{"formula": "PbSrTi2O6", "sg": "#99", "case": "on the lattice of BaSrTi2O6", "xc": "GGA-PBE", "remark": "doubtful", "electron effective mass [m₀]": 0.74}
{"formula": "Sc5Al2N7", "sg": "C2/m", "xc": "LAK", "electron effective mass [m₀]": 0.34}
{"formula": "PdO2", "sg": "#141", "xc": "GGA-PBEsol", "cell volume per atom [Å^3/atom]": 12.4}
{"formula": "C54 TiSi2", "sg": "Fddd", "case": "+2.25% biaxial strain in the (001) plane, other dimensions held", "xc": "GGA-PBE", "remark": "doubtful", "energy relative to the unstrained structure [meV/atom]": 13.38}
{"formula": "15R-SiC", "case": "+1.5% biaxial strain in the (0001) plane", "xc": "PBE+D3", "electron effective mass [m₀]": 0.35, "observed": "unstrained SiC (15R, R3m): electron mass = 1 m_e"}
{"formula": "Cu", "xc": "GGA-PBE", "mean density of states in a window of roughly ±0.2 eV centred on EF [states/eV per atom]": 0.305, "Fermi velocity averaged over the Fermi surface [10⁵ m/s]": 10.88, "energy with respect to the hexagonal close-packed structure [meV/atom]": -6.68}
{"formula": "RbBa4Sb3O", "sg": "#140", "case": "-2% biaxial strain in the (001) plane", "xc": "GGA-PBE", "energy relative to the unstrained structure [meV/atom]": 5.149, "mean in-plane normal stress in the tension-positive convention [GPa]": -1.086}
{"formula": "Ge2BiGaTe5", "sg": "#156", "case": "+1% uniaxial strain along [1-100]", "xc": "LDA", "remark": "doubtful: the cells may differ in a second way, such as a distortion that only some of them made, so their differences needn't come from the stated change", "mean density of states in a window of roughly ±0.2 eV centred on EF [states/eV per atom]": 0.350}